First-principles data

formula & case & theory & result & experiment \\
\hline
rock-salt EuS & low: 30, high: 60, field: 5 & UppASD & mean entropy change from 30 to 60 K in 5 T 19.1 J/(kg K); largest entropy change in 5 T 24.9 J/(kg K); Curie temperature by Monte Carlo 41 K & Curie temperature = 16 K (approximate, from specific heat peak) \\
perovskite KNiF$_{3}$ & - & RPA & coupling between nearest neighbours by the RPA (positive if antiferromagnetic) 10.09 meV & - \\